Relaxed structures from a DFT study of these cases:
- N on O's site with added H near the interface of amorphous Al2O3 on amorphous InGaZnO4
- N on O's site near the interface of amorphous Al2O3 on amorphous InGaZnO4

They can include metastable forms and reference structures, such as a clean host or a free molecule. Learned potentials proposed many of the starting structures, and made any amorphous part.

A periodic cell (Al52Ga20HIn20NO157Zn20, charge +6), relaxed in r2SCAN:
271
Lattice="11 0 0 0 11 0 0 0 25.6374" pbc="T T T"
Ga 8.27 3.653 0.227
O 0.252 9.854 0.234
O 7.488 9.435 0.344
In 2.513 3.852 0.465
Zn 6.832 0.232 0.652
Zn 3.479 0.567 0.662
O 5.658 7.143 0.759
Ga 5.724 5.226 1
O 8.906 5.252 1.001
In 10.889 6.078 1.02
In 9.384 9.062 1.009
In 3.519 7.442 1.126
O 5.795 3.181 1.158
O 1.371 7.649 1.19
O 3.829 5.239 1.504
O 8.99 2.568 1.576
Zn 10.91 2.818 1.557
O 0.366 0.9 1.698
O 3.01 2.184 1.728
O 3.348 9.906 1.717
Zn 1.474 9.605 1.771
O 0.706 4.448 2.222
O 9.722 7.463 2.421
O 5.943 0.366 2.515
Ga 5.879 2.223 2.648
O 8.86 10.396 2.711
O 6.347 5.415 2.849
Zn 8.43 5.818 2.776
Ga 10.437 0.235 3.109
O 4.151 7.652 3.16
Zn 4.327 4.801 3.365
Ga 2.837 2.101 3.522
Zn 8.959 2.823 3.454
O 0.497 9.642 3.506
In 4.308 9.926 3.534
O 4.602 2.862 3.919
Ga 10.735 7.907 3.881
O 7.173 2.387 3.981
In 6.056 7.225 3.975
O 9.565 4.571 4.14
Ga 0.553 4.768 4.062
O 1.05 6.589 4.07
In 7.427 10.978 4.171
O 10.137 1.478 4.402
O 2.933 0.492 4.465
O 1.689 3.191 4.458
O 8.039 6.874 4.649
Zn 2.861 7.08 4.595
O 6.05 9.313 4.565
Zn 1.621 9.945 5.025
O 3.663 5.336 5.105
O 3.211 8.889 5.307
Ga 5.816 2.587 5.452
O 6.18 0.812 5.708
Zn 0.13 2.519 5.692
In 8.309 5.069 5.745
O 10.426 8.131 5.664
O 8.539 10.332 6.002
O 0.508 4.706 6.095
O 5.705 6.985 6.057
In 2.542 4.086 6.408
O 6.603 4.052 6.351
In 8.458 8.186 6.381
Zn 2.837 0.835 6.468
O 4.2 2.596 6.647
Zn 0.108 6.523 6.607
In 4.879 8.782 6.604
Zn 5.081 5.339 6.687
O 1.036 10.564 6.757
O 1.587 2.304 7.15
O 9.728 2.311 7.175
In 10.062 0.129 7.309
O 9.124 6.236 7.293
O 1.613 7.432 7.419
In 6.88 10.92 7.399
O 4.308 10.753 7.48
O 6.889 8.866 7.706
Ga 1.087 9.081 7.922
O 3.61 5.203 8.006
Ga 4.456 1.914 8.323
O 10.313 9.085 8.472
O 6.239 1.592 8.597
In 8.184 2.478 8.647
Zn 3.001 7.042 8.621
O 8.498 0.257 8.718
In 0.286 2.976 8.7
O 4.472 8.307 8.74
Zn 9.261 5.727 9.188
Ga 3.931 10.096 9.25
O 10.98 0.995 9.38
O 6.778 4.072 9.417
N 6.997 5.304 9.359
O 2.117 9.63 9.353
O 9.525 3.814 9.58
O 6 6.002 9.591
O 3.53 1.011 9.659
O 1.539 4.246 9.704
In 6.392 8.301 9.749
O 4.462 3.27 9.759
H 5.391 3.647 9.776
Ga 3.3 4.744 9.901
Zn 1.623 0.327 10.069
Ga 10.01 8.222 10.077
O 8.269 7.522 10.157
O 10.724 6.558 10.278
O 5.546 10.193 10.362
O 3.039 6.497 10.549
Zn 6.221 0.998 10.554
In 9.48 0.307 10.677
O 7.945 1.761 10.754
Ga 3.475 2.295 11.382
O 10.04 9.49 11.418
In 0.929 5.312 11.477
O 1.958 1.329 11.644
In 9.037 3.129 11.822
Ga 3.975 7.507 11.822
O 3.219 4.086 11.865
Zn 7.997 6.634 11.906
O 5.846 7.747 11.921
O 3.33 9.294 11.905
O 5.005 1.452 12.141
O 10.898 3.681 12.244
O 8.013 4.842 12.334
Zn 4.856 10.394 12.379
O 9.996 1.101 12.637
Ga 0.823 1.281 13.055
O 8.27 8.023 13.19
Ga 9.839 9.044 13.241
Ga 2.11 9.216 13.29
O 3.448 6.9 13.418
O 0.536 8.216 13.368
Zn 3.993 4.969 13.504
Ga 5.819 2.265 13.643
O 7.674 2.37 13.645
O 0.723 5.595 13.554
Ga 6.523 8.339 13.713
O 5.737 4.081 13.767
O 6.076 10.157 13.869
O 1.419 10.786 13.928
Al 7.659 4.273 13.998
Al 0.057 4.041 14.091
O 1.051 2.588 14.23
Al 0.601 6.95 14.643
O 9.367 3.895 14.718
O 9.536 10.043 14.708
In 9.144 1.137 14.79
O 3.065 9.148 14.906
O 7.402 5.72 14.982
O 5.198 1.504 15.213
O 5.643 7.624 15.197
Al 3.63 7.46 15.311
O 4.079 5.672 15.477
Al 6.026 10.939 15.524
O 10.141 7.249 15.556
O 1.946 6.778 15.692
Al 1.983 10.402 15.678
O 3.018 3.429 15.755
Al 5.789 5.719 15.847
Al 1.359 2.514 16.022
O 0.602 4.294 15.975
O 7.639 0.366 16.091
Al 2.397 5.064 16.116
Al 8.575 6.538 16.084
O 2.237 1.012 16.24
Al 9.83 8.996 16.207
O 10.48 1.914 16.268
O 8.142 8.297 16.333
O 0.529 9.587 16.328
Al 4.527 2.78 16.38
Al 9.766 3.583 16.617
O 5.774 4.061 16.653
O 5.449 9.772 16.697
Al 6.478 8.268 16.91
O 8.857 5.12 17.132
O 8.059 2.761 17.165
O 6.614 6.429 17.328
O 3.901 7.679 17.27
Al 7.256 4.253 17.602
O 2.722 10.155 17.579
Al 7.816 1.113 17.713
O 4.26 1.946 17.878
O 2.45 5.209 17.863
Al 4.181 9.31 17.853
O 1.466 2.574 17.989
Al 0.99 9.562 18.047
Al 2.595 1.063 18.1
Al 2.705 6.874 18.349
O 10.259 3.483 18.447
O 10.113 9.075 18.381
O 6.425 0.518 18.617
O 9.291 0.756 18.631
O 1.334 7.941 18.573
Al 10.84 1.775 18.671
Al 1.103 4.289 18.66
O 6.673 8.527 18.68
O 0.856 0.186 18.781
O 0.052 5.722 18.851
Al 7.146 6.798 19.116
Al 9.393 5.033 19.196
Al 10.65 7.412 19.24
O 7.418 4.723 19.29
O 8.889 6.836 19.266
Al 5.072 1.52 19.442
O 4.503 9.345 19.63
Al 9.427 10.258 19.578
O 3.305 0.884 19.831
Al 6.335 9.974 19.793
O 3.421 6.725 19.949
O 1.848 4.207 20.332
O 5.916 6.391 20.336
O 0.408 1.882 20.422
O 5.923 2.811 20.43
O 7.961 10.166 20.481
Al 0.944 0.157 20.684
Al 4.798 7.755 20.748
Al 6.106 4.625 20.773
O 2.058 9.738 20.831
O 5.529 0.361 20.867
O 9.715 4.695 20.914
Al 3.729 10.489 20.924
O 0.054 7.459 20.971
O 10.422 10.297 20.999
Al 2.905 5.455 21.061
Al 1.264 2.962 21.462
O 6.152 8.788 21.456
O 4.34 4.584 21.666
Al 1.636 8.135 21.742
Al 6.537 1.668 21.785
Al 0 5.762 21.788
O 3.574 8.174 22.034
O 1.761 6.249 22.144
Al 7.565 9.602 22.114
O 8.209 2.312 22.212
O 7.15 4.837 22.284
Al 8.831 4.145 22.361
O 0.944 0.433 22.503
O 2.648 2.421 22.502
O 0.377 3.933 22.599
O 3.837 10.898 22.747
Al 10.573 10.18 22.81
Al 4.09 3.352 22.914
O 6.982 0.09 23.023
O 9.027 9.036 22.965
O 5.548 2.36 23.126
O 9.746 5.887 23.092
Al 2.423 0.803 23.279
O 0.753 8.826 23.253
Al 6.557 5.736 23.69
O 5.004 6.428 23.748
Al 9.238 7.42 23.735
Al 4.109 7.89 23.662
Al 5.319 10.801 23.73
Al 8.611 1.604 23.807
O 9.95 0.461 24.168
O 9.279 3.463 24.182
O 7.554 7.133 24.243
Al 0.06 3.872 24.284
O 5.326 9.106 24.287
O 4.018 3.456 24.703
O 2.809 8.028 24.833
O 2.107 0.482 24.952
Al 5.671 2.603 24.995
Al 1.019 8.359 24.979
O 6.652 4.547 25.062
O 7.447 1.902 25.154
O 1.007 5.067 25.186
O 10.258 7.623 25.194
Al 6.498 8.171 25.233
O 5.146 0.772 25.253
O 0.569 2.528 25.324
Al 0.387 0.685 25.445

A periodic cell (Al52Ga20HIn20NO157Zn20, charge +6), relaxed in r2SCAN:
271
Lattice="11 0 0 0 11 0 0 0 25.6374" pbc="T T T"
Ga 8.283 3.642 0.189
O 0.261 9.853 0.244
O 7.495 9.432 0.334
In 2.515 3.838 0.46
Zn 6.832 0.223 0.643
Zn 3.479 0.538 0.653
O 5.68 7.14 0.754
O 8.947 5.239 0.946
Ga 5.729 5.219 0.977
In 10.917 6.077 0.999
In 9.389 9.057 0.996
O 5.778 3.179 1.136
In 3.539 7.444 1.107
O 1.389 7.643 1.18
O 8.986 2.56 1.549
Zn 10.899 2.816 1.542
O 3.84 5.236 1.487
O 0.371 0.902 1.707
O 3.022 2.16 1.722
O 3.339 9.887 1.723
Zn 1.463 9.579 1.795
O 0.744 4.431 2.184
O 9.719 7.46 2.406
O 5.926 0.348 2.503
Ga 5.838 2.202 2.609
Zn 8.444 5.798 2.709
O 8.86 10.389 2.702
O 6.385 5.408 2.821
Ga 10.436 0.227 3.11
O 4.189 7.611 3.136
Zn 4.33 4.826 3.349
Zn 8.918 2.79 3.426
Ga 2.809 2.073 3.51
O 0.49 9.64 3.533
In 4.311 9.915 3.532
O 7.128 2.384 3.936
O 4.566 2.872 3.897
In 6.13 7.23 3.911
Ga 10.697 7.907 3.896
O 9.568 4.554 4.04
Ga 0.548 4.753 4.018
O 1.012 6.58 4.019
In 7.439 10.962 4.17
O 10.096 1.471 4.397
O 1.651 3.164 4.438
O 2.965 0.504 4.507
Zn 2.813 7.097 4.492
O 6.069 9.291 4.527
O 8.104 6.911 4.656
Zn 1.642 9.992 5.047
O 3.586 5.346 5.072
O 3.2 8.861 5.243
Ga 5.75 2.53 5.383
O 6.208 0.808 5.689
Zn 0.108 2.463 5.705
In 8.512 5.136 5.713
O 10.438 8.1 5.692
O 0.44 4.704 6.041
O 5.782 6.949 5.998
O 8.525 10.332 6.019
O 6.669 4.085 6.108
In 2.485 4.043 6.354
In 8.493 8.203 6.45
In 4.897 8.717 6.543
Zn 2.96 0.838 6.582
O 4.267 2.671 6.697
Zn 4.794 5.599 6.697
Zn 0.144 6.514 6.652
O 1.015 10.57 6.772
O 1.585 2.289 7.133
H 6.578 4.073 7.085
O 9.736 2.308 7.22
In 10.034 0.119 7.332
O 4.408 10.601 7.324
O 9.136 6.207 7.372
O 1.624 7.445 7.431
In 6.8 10.911 7.425
O 6.907 8.842 7.718
Ga 1.066 9.095 7.928
O 3.475 5.183 7.972
Ga 4.496 2.239 8.486
O 10.292 9.044 8.482
O 6.223 1.611 8.6
O 8.468 0.226 8.737
In 8.201 2.422 8.736
In 0.308 2.935 8.747
O 6.743 4.15 8.681
Zn 2.922 7.142 8.741
O 4.497 8.272 8.713
Ga 3.973 10.109 9.125
O 3.482 0.955 9.336
N 6.984 5.245 9.277
Zn 9.27 5.677 9.299
O 6.023 6.015 9.288
O 2.153 9.591 9.336
O 10.989 0.949 9.405
O 9.529 3.764 9.652
O 1.541 4.232 9.74
Ga 3.314 4.752 9.843
In 6.395 8.298 9.761
Zn 1.707 0.349 10.029
O 4.397 3.296 10.01
Ga 10.016 8.176 10.101
O 8.27 7.469 10.164
O 10.765 6.528 10.326
O 5.529 10.213 10.333
Zn 6.146 1.056 10.567
O 3.112 6.472 10.562
In 9.472 0.273 10.697
O 7.92 1.73 10.801
O 10.028 9.456 11.429
Ga 3.458 2.501 11.512
O 2.031 1.379 11.602
In 0.986 5.26 11.55
In 9.041 3.099 11.861
Zn 7.952 6.611 11.924
Ga 4 7.503 11.852
O 5.87 7.721 11.919
O 3.334 9.278 11.916
O 3.033 4.199 12.088
O 4.955 1.483 12.171
O 10.908 3.639 12.283
O 8.031 4.823 12.366
Zn 4.814 10.432 12.367
O 10.022 1.079 12.633
Ga 0.86 1.299 13.01
O 8.267 8.014 13.202
Ga 9.837 9.031 13.257
Ga 2.123 9.194 13.305
O 0.536 8.22 13.406
O 3.438 6.945 13.453
Zn 3.974 4.984 13.598
O 0.652 5.598 13.598
Ga 5.825 2.266 13.656
O 7.679 2.356 13.659
Ga 6.527 8.357 13.72
O 5.741 4.083 13.8
O 6.057 10.168 13.859
O 1.456 10.8 13.895
Al 7.662 4.263 14.024
Al 0.048 4.023 14.122
O 1.024 2.554 14.259
Al 0.587 6.954 14.679
O 9.538 10.041 14.719
In 9.173 1.136 14.805
O 9.363 3.853 14.756
O 3.068 9.162 14.931
O 7.418 5.716 15.003
O 5.202 1.51 15.226
O 5.652 7.629 15.204
Al 3.63 7.476 15.33
O 4.085 5.688 15.509
Al 6.029 10.944 15.52
O 10.142 7.256 15.608
O 1.946 6.779 15.711
Al 1.982 10.421 15.661
O 3.022 3.438 15.755
Al 5.801 5.724 15.856
Al 1.364 2.511 16.039
O 0.605 4.283 15.998
O 7.642 0.371 16.091
Al 2.393 5.066 16.134
Al 8.569 6.547 16.119
O 2.254 1.017 16.246
Al 9.832 9.005 16.232
O 10.489 1.899 16.324
O 8.138 8.313 16.343
O 0.536 9.605 16.325
Al 4.53 2.786 16.386
Al 9.763 3.575 16.641
O 5.775 4.068 16.67
O 5.453 9.78 16.7
Al 6.478 8.278 16.915
O 8.058 2.759 17.186
O 8.86 5.117 17.153
O 6.629 6.439 17.334
O 3.908 7.689 17.282
Al 7.256 4.249 17.617
O 2.73 10.165 17.597
Al 7.813 1.107 17.716
O 4.263 1.953 17.884
O 2.456 5.21 17.877
Al 4.187 9.32 17.859
O 1.478 2.575 17.998
Al 1.003 9.568 18.041
Al 2.603 1.064 18.105
Al 2.709 6.879 18.352
O 10.116 9.076 18.369
O 10.265 3.484 18.461
O 6.422 0.516 18.623
O 9.286 0.751 18.635
O 1.338 7.946 18.573
Al 10.839 1.769 18.653
Al 1.104 4.287 18.665
O 6.672 8.532 18.687
O 0.855 0.185 18.78
O 0.058 5.725 18.854
Al 7.151 6.806 19.123
Al 9.397 5.038 19.195
Al 10.657 7.414 19.238
O 7.417 4.732 19.3
O 8.894 6.843 19.266
Al 5.072 1.523 19.443
O 4.509 9.352 19.637
Al 9.431 10.254 19.575
O 3.311 0.886 19.838
Al 6.339 9.979 19.798
O 3.426 6.73 19.952
O 1.855 4.207 20.334
O 5.922 6.4 20.344
O 0.408 1.88 20.415
O 5.922 2.818 20.424
O 7.967 10.16 20.481
Al 0.942 0.158 20.679
Al 4.803 7.761 20.747
Al 6.111 4.631 20.77
O 2.059 9.74 20.83
O 5.538 0.366 20.876
O 9.717 4.698 20.913
Al 3.728 10.489 20.926
O 0.059 7.46 20.97
O 10.426 10.291 20.996
Al 2.91 5.456 21.06
Al 1.268 2.956 21.454
O 6.154 8.794 21.468
O 4.346 4.588 21.668
Al 1.64 8.135 21.738
Al 6.54 1.678 21.769
Al 0.007 5.758 21.786
O 3.578 8.178 22.031
O 1.767 6.251 22.142
Al 7.577 9.598 22.113
O 8.21 2.303 22.195
O 7.157 4.83 22.28
Al 8.837 4.131 22.355
O 0.943 0.435 22.5
O 2.652 2.415 22.495
O 0.384 3.929 22.589
O 3.841 10.896 22.747
Al 10.58 10.177 22.806
Al 4.091 3.347 22.905
O 7.011 0.093 23.033
O 9.038 9.03 22.961
O 5.548 2.35 23.117
O 9.761 5.881 23.096
Al 2.424 0.8 23.275
O 0.764 8.83 23.251
Al 6.569 5.737 23.681
Al 9.253 7.415 23.729
Al 4.12 7.897 23.654
Al 5.33 10.805 23.717
Al 8.588 1.561 23.785
O 5.018 6.438 23.754
O 9.949 0.446 24.167
O 9.284 3.447 24.159
O 7.568 7.131 24.234
Al 0.063 3.866 24.272
O 5.338 9.111 24.281
O 4.019 3.452 24.692
O 2.823 8.039 24.826
O 2.107 0.475 24.947
Al 5.668 2.595 24.983
Al 1.032 8.367 24.974
O 7.442 1.895 25.14
O 6.662 4.545 25.05
O 5.146 0.765 25.246
O 1.024 5.058 25.165
O 10.274 7.627 25.186
Al 6.509 8.167 25.218
O 0.57 2.521 25.317
Al 0.388 0.681 25.445

A periodic cell (Al52Ga20HIn20NO157Zn20, charge +6), relaxed in r2SCAN:
271
Lattice="11 0 0 0 11 0 0 0 25.6374" pbc="T T T"
Ga 8.267 3.663 0.223
O 0.25 9.856 0.229
O 7.493 9.443 0.322
In 2.508 3.851 0.47
Zn 6.835 0.237 0.642
Zn 3.481 0.554 0.657
O 5.648 7.14 0.722
Ga 5.72 5.226 0.985
O 8.909 5.263 0.979
In 10.892 6.081 1.014
In 9.381 9.066 1.009
O 5.791 3.179 1.143
In 3.514 7.441 1.113
O 1.367 7.651 1.173
O 3.83 5.237 1.488
O 8.998 2.571 1.552
Zn 10.912 2.815 1.552
O 0.368 0.9 1.698
O 3.017 2.172 1.718
O 3.332 9.896 1.706
Zn 1.46 9.596 1.782
O 0.72 4.443 2.194
O 9.723 7.471 2.411
O 5.913 0.347 2.477
Ga 5.854 2.2 2.621
O 8.853 10.405 2.684
O 6.357 5.411 2.814
Zn 8.436 5.816 2.763
Ga 10.431 0.229 3.107
O 4.16 7.633 3.128
Zn 4.34 4.796 3.349
Zn 8.947 2.81 3.436
Ga 2.834 2.081 3.511
O 0.495 9.651 3.519
In 4.294 9.906 3.524
O 7.173 2.327 3.926
O 4.593 2.851 3.909
In 6.071 7.216 3.939
Ga 10.73 7.913 3.882
Ga 0.534 4.762 4.037
O 1.029 6.581 4.025
O 9.557 4.564 4.094
In 7.409 10.975 4.15
O 10.123 1.47 4.399
O 1.667 3.171 4.42
O 2.963 0.499 4.491
Zn 2.842 7.06 4.536
O 6.051 9.297 4.518
O 8.05 6.87 4.636
Zn 1.628 10.003 5.05
O 3.637 5.324 5.063
O 3.166 8.858 5.247
Ga 5.817 2.584 5.42
O 6.159 0.819 5.678
Zn 0.141 2.477 5.684
In 8.348 5.068 5.732
O 10.411 8.108 5.662
O 5.684 6.951 5.996
O 8.505 10.331 5.972
O 0.482 4.701 6.052
O 6.579 4.103 6.157
In 2.521 4.057 6.33
In 8.45 8.186 6.362
Zn 3.029 0.871 6.525
Zn 0.09 6.509 6.615
In 4.844 8.707 6.55
O 4.239 2.626 6.725
Zn 5.084 5.319 6.686
O 0.989 10.567 6.767
O 1.591 2.294 7.122
O 9.702 2.329 7.174
In 10.017 0.133 7.257
O 9.121 6.206 7.327
O 4.38 10.596 7.371
In 6.782 10.906 7.386
O 1.549 7.435 7.457
O 6.886 8.842 7.648
O 3.521 5.202 7.913
Ga 1.078 9.113 7.942
Ga 4.504 2.221 8.511
O 10.306 9.036 8.487
O 6.202 1.546 8.636
Zn 2.98 7.071 8.592
O 8.473 0.232 8.679
In 8.145 2.435 8.671
In 0.247 2.965 8.665
O 4.458 8.273 8.728
O 6.655 4.074 8.783
O 6.063 6.057 8.979
N 6.978 5.223 9.125
Zn 9.133 5.69 9.249
Ga 3.977 10.091 9.187
O 10.986 0.988 9.365
O 2.141 9.633 9.356
O 3.584 0.939 9.496
O 9.477 3.779 9.622
In 6.414 8.221 9.637
O 1.448 4.245 9.712
Ga 3.217 4.729 9.711
Zn 1.706 0.411 9.982
O 4.33 3.329 10.009
O 8.275 7.491 10.14
Ga 10.011 8.189 10.073
O 5.587 10.103 10.414
O 2.88 6.415 10.515
In 9.479 0.286 10.63
Zn 6.147 0.98 10.576
O 10.494 6.493 10.697
O 7.919 1.712 10.772
O 10.124 9.498 11.382
Ga 3.469 2.464 11.502
O 5.663 7.375 11.533
O 1.992 1.405 11.588
In 1.02 5.217 11.592
H 6.01 6.493 11.732
In 9.03 3.108 11.792
Ga 3.802 7.438 11.763
Zn 8.707 6.565 11.941
O 3.399 9.262 11.939
O 4.973 1.446 12.191
O 2.981 4.132 12.172
O 10.89 3.615 12.313
O 8.076 4.859 12.367
Zn 5.013 10.266 12.43
O 10.007 1.043 12.636
Ga 0.839 1.337 12.99
O 8.418 8.052 13.143
Ga 9.954 9.174 13.212
Ga 2.16 9.236 13.305
O 3.411 6.914 13.427
O 0.569 8.268 13.472
Ga 5.825 2.285 13.637
O 7.675 2.378 13.633
Zn 3.94 4.945 13.621
O 0.488 5.648 13.627
O 5.76 4.116 13.816
O 1.461 10.83 13.884
Al 7.684 4.277 14.009
O 6.221 10.13 13.972
Al 0.014 4.028 14.144
O 0.98 2.551 14.288
Ga 7.082 8.485 14.317
Al 0.533 6.988 14.738
O 9.494 10.068 14.719
In 9.171 1.194 14.797
O 9.344 3.81 14.801
O 3.094 9.185 14.932
O 7.459 5.746 14.989
O 5.222 1.54 15.232
O 5.653 7.614 15.237
Al 3.641 7.483 15.279
O 4.086 5.705 15.51
Al 1.996 10.454 15.641
Al 6.045 10.993 15.582
O 3.026 3.46 15.747
O 1.946 6.797 15.705
O 10.098 7.303 15.738
Al 5.816 5.72 15.807
Al 1.365 2.525 16.048
O 0.606 4.296 16.014
O 7.672 0.391 16.124
Al 2.391 5.085 16.137
O 7.966 8.387 16.114
O 2.28 1.043 16.242
Al 8.523 6.538 16.209
Al 9.829 9.071 16.248
O 0.539 9.646 16.292
O 10.495 1.893 16.371
Al 4.533 2.808 16.385
Al 9.762 3.56 16.671
O 5.782 4.095 16.669
O 5.43 9.811 16.727
Al 6.339 8.242 16.958
O 8.051 2.763 17.226
O 8.867 5.093 17.178
O 6.72 6.44 17.31
O 3.959 7.705 17.304
Al 7.249 4.248 17.641
O 2.712 10.185 17.583
Al 7.821 1.116 17.75
O 4.279 1.976 17.885
O 2.47 5.227 17.88
Al 4.158 9.357 17.876
O 1.493 2.587 18.002
Al 0.999 9.596 18.007
Al 2.615 1.089 18.104
O 10.063 9.102 18.284
Al 2.717 6.898 18.351
O 10.277 3.487 18.48
O 1.328 7.97 18.529
O 6.421 0.513 18.625
O 9.287 0.768 18.666
Al 10.843 1.772 18.652
Al 1.117 4.295 18.666
O 6.693 8.522 18.682
O 0.843 0.189 18.774
O 0.068 5.731 18.827
Al 7.163 6.797 19.149
Al 9.412 5.04 19.185
O 8.91 6.861 19.212
Al 10.673 7.414 19.206
O 7.415 4.762 19.313
Al 5.081 1.53 19.45
O 4.51 9.357 19.637
Al 9.425 10.258 19.572
O 3.317 0.891 19.824
Al 6.335 9.977 19.806
O 3.403 6.75 19.961
O 1.841 4.22 20.339
O 5.902 6.402 20.334
O 0.416 1.882 20.412
O 5.939 2.82 20.424
O 7.965 10.158 20.48
Al 0.94 0.159 20.677
Al 6.097 4.632 20.787
Al 4.792 7.766 20.76
O 2.063 9.748 20.817
O 5.532 0.37 20.872
O 9.714 4.728 20.904
O 0.071 7.469 20.936
Al 3.73 10.502 20.931
O 10.432 10.274 20.982
Al 2.899 5.466 21.067
O 6.156 8.792 21.449
Al 1.254 2.966 21.461
O 4.334 4.583 21.654
Al 1.639 8.15 21.739
Al 6.546 1.675 21.793
Al 0 5.78 21.785
O 3.57 8.198 22.035
O 1.756 6.263 22.149
Al 7.564 9.608 22.12
O 8.217 2.321 22.208
O 7.154 4.847 22.278
Al 8.841 4.162 22.359
O 0.94 0.435 22.492
O 2.638 2.43 22.499
O 0.355 3.938 22.589
O 3.832 10.913 22.742
Al 10.572 10.184 22.807
Al 4.082 3.358 22.914
O 6.973 0.095 23.014
O 9.029 9.043 22.959
O 5.547 2.375 23.116
O 9.741 5.906 23.078
O 0.75 8.831 23.244
Al 2.414 0.811 23.278
Al 6.555 5.744 23.685
O 4.997 6.426 23.697
Al 9.233 7.43 23.737
Al 4.107 7.892 23.659
Al 5.314 10.806 23.725
Al 8.628 1.628 23.81
O 9.954 0.468 24.159
O 9.282 3.475 24.177
O 7.547 7.143 24.229
Al 0.065 3.871 24.283
O 5.325 9.108 24.274
O 4.011 3.46 24.697
O 2.805 8.028 24.821
O 2.105 0.477 24.945
Al 5.668 2.607 24.988
O 6.649 4.553 25.049
Al 1.016 8.363 24.976
O 7.446 1.908 25.14
O 5.143 0.777 25.239
O 1.01 5.071 25.172
O 10.256 7.63 25.186
Al 6.5 8.183 25.226
O 0.574 2.525 25.314
Al 0.389 0.683 25.45
